compound, symmetry, case, theory, remark, result, experiment
ZrO2, "P42/nmc, No. 137", uniaxial strain ε = -0.5% along [110], PBE0@PBE, -, calculated smallest direct gap 6.865 eV, "ZrO2 (tetragonal, P42/nmc): smallest direct gap 5.87 eV (film, nanostructure, 5 nm layers in Al2O3 nanolaminate, Al2O3 absorption subtracted, optical transmission and reflection)"
In2ZnS4, -, 2D form, r2SCAN meta-GGA, doubtful, electron affinity 4.1 eV, -